First-principles data

[scalar-relativistic r²SCAN] isolated B⁰–Zn⁰ atom pair, Φ = V/VC, with VC the bare-nucleus Coulomb repulsion, lowest electronic state found (remark: not checked against measurements): V(r)/[Z₁Z₂e²/(4πε₀r)] at a separation of 0.8 Å = 0.0227, V(r)/[Z₁Z₂e²/(4πε₀r)] at a separation of 0.9 Å = 0.0161, V(r)/[Z₁Z₂e²/(4πε₀r)] at a separation of 1 Å = 0.0116, V(r)/[Z₁Z₂e²/(4πε₀r)] at a separation of 1.1 Å = 0.00823, V(r)/[Z₁Z₂e²/(4πε₀r)] at a separation of 1.2 Å = 0.00572, V(r)/[Z₁Z₂e²/(4πε₀r)] at a separation of 1.3 Å = 0.00384
[r²SCAN] non-crystalline In-Zn oxide of metal composition In:Zn = 1:3, O atom (bonded to 2 In and 2 Zn; 3.44 Å from the defect) at an O vacancy (charge +2; the missing O was bonded to 1 In and 3 Zn; nearest metals Zn at 2.0 Å, Zn at 2.3 Å, In at 2.6 Å, Zn at 2.7 Å and Zn at 3.3 Å) (remark: such values missed their lab check; a learned potential made the glass): ¹⁷O quadrupolar coupling constant C_Q = -1.94 MHz, EFG tensor asymmetry = 0.43
[r²SCAN+rVV10] Si(100)-(2×1), with one H on each dimer atom, band of the bend of SiH bonded to three Si (2 modes per cell) at the reacting site before the step Si-H* + SiMe3(NMe2) → Si-SiMe3* + HNMe2, 1.2 nm² cell (remark: not checked against measurements; this method's intensities are noisy on Si and Ge, and weak ones by twofold or more): IR intensity per cell from the dynamic dipole normal to the surface = 0.9 km/mol
[r²SCAN] regular indium-oxygen bond near the interface of amorphous HfO₂ on amorphous In₃GaZn₂O₈, 2.3 Å into the amorphous In3GaZn2O8 from interface 1, total charge 0, reaction: among the atoms of In-O + HF, a step that breaks O-H and forms O-H (remark: one path at one site in one model; not checked against measurements): ΔE = E_final − E_initial = 0.40 eV